| Crystal | Space group | Case | Theory | Result |
|---|---|---|---|---|
| MnCo3 | P2/m | - | PBE | mean distance from the Co site to its 8 nearest neighbours 2.466 Å |
| w-BN | P6_3mc, hexagonal | biaxially strained by +2.4% in the (0001) plane | r2SCAN | lowest optical phonon at the zone centre (negative if imaginary) 482.2 cm⁻¹ |